{"compound": "KEuPSe4", "space_group": "P21/m", "method": "PBE+D3", "remark": "in its own antiferromagnetic order", "total magnetic moment per atom [μ_B/atom]": 0.00}